Computed values

Calculations on Pt3Ag2 (space group C2/m) with DFT-LDA yield an average DOS within approximately ±0.4 eV of the Fermi level of 0.905 states/eV per atom.
With DFT (PBEsol), we obtain for S substituting for F in LiF (space group Fm-3m) (1 in 16) a total spin magnetic moment of the cell of 0.999 μB and a maximum atom-resolved spin moment of 0.476 μB.
Calculations on zinc-blende GaP (space group F-43m) with DFT-LDA yield an incompressibility of 88 GPa. Experimentally, GaP (F-43m) has a bulk modulus of 88.3 GPa.
Calculations on Cs2SnI6 double perovskite with DFT (PBE) (remark: doubtful: the gap is so narrow that the bands may be crossed or inverted) yield a calculated minimum direct energy gap of 0.125 eV.
Calculations on ordered In0.5Ga0.5As0.75Sb0.25 (space group Cm) with DFT (PBEsol) yield a cell volume per atom of 27 Å^3/atom.
With MACE-MPA-0+D3(BJ) (machine-learned potential), we obtain for ordered Mg0.5Cd0.5In2O4 (space group F-43m) a G_H of 49.62 GPa, a Hill-averaged Young's modulus of 132.3 GPa, a highest Γ-point phonon frequency of the simulation cell of 610.1 1/cm, an energy of mixing ΔE_mix (reference states: MgIn2O4 and CdIn2O4, both in space group Fd-3m) of 11.10 meV/atom, a Poisson's ratio ν_H in the Hill approximation of 0.333 and a longitudinal wave speed c_L in a polycrystal of 5.592 km s⁻¹.
With DFT-LDA, we obtain for MnPtSb(110) (space group F-43m) (8.8 Å film) an electron work function of 4.6 eV.
Calculations on a P dopant on a S site in lautite (CuAsS) (1 in 8) with SevenNet-l3i5 (machine-learned potential) yield a substitution energy of 0.5 eV.
Calculations on Cs2PdI6(100) (space group I4/mmm) (4.6 Å film) with DFT (PBE) yield an ionisation energy of 5.7 eV.
Calculations on a neutral Hg vacancy in CdHgSTe (space group P3m1) (36-atom cell, from the pure elements) with PBE+D3(BJ) (remark: doubtful: it includes the strain energy of another functional's geometry) yield a formation energy E_f of 1.9 eV.
Calculations on Cl substituting for Te in Sb2Se2Te (space group R3m) (under +2% of biaxial strain in the (0001) plane, 1 in 7) with PBEsol+D3 (remark: doubtful: it includes the strain energy of another functional's geometry) yield a substitution energy of -0.3 eV.
With r2SCAN+D3(BJ), we obtain for Bi3SbS2Te4 (space group Cm) an a-axis lattice constant of 7.355 Å, a lattice constant b of 4.246 Å and a length of lattice vector c of 20.13 Å.
With r2SCAN meta-GGA, we obtain for Ga5AlP4As2 (space group P3m1) a calculated widest DOS gap near the Fermi level E_F of 1.361 eV and a calculated HOMO-LUMO gap of 1.361 eV.
Calculations on RuNiSi4(100) (space group C2/m) (6.3 Å film) with PET-OMat-S (machine-learned potential) yield a surface formation energy of 1.2 J m-2.
Calculations on the (110) surface of WP (space group I41md) (3.4 Å film) with SevenNet-l3i5 (machine-learned potential) yield a surface formation energy of 1.8 J m-2.
Calculations on a Si dopant on a B site in Zn2BVAs4 (space group I-4) (1 in 4) with DFT-LDA yield a total spin magnetic moment of the cell of 0.914 μB and a maximum atom-resolved spin moment of 0.324 μB.